Simulation summary

Within PBEsol, the (100) surface of InP (indium phosphide) (P4_2/mnm) (7.2 Å thick film) is found to have a surface formation energy of 0.5 J/m^2. In experiments on InP (F-43m), the surface energy is 0.86 J/m² (single crystal, (110) face, indentation bend fracture).
The (100) surface of Zn3SSeTe (Imm2) (4.0 Å thick film) was studied in MACE-MPA-0 (machine-learned potential), where its surface formation energy equals 0.2 J/m^2.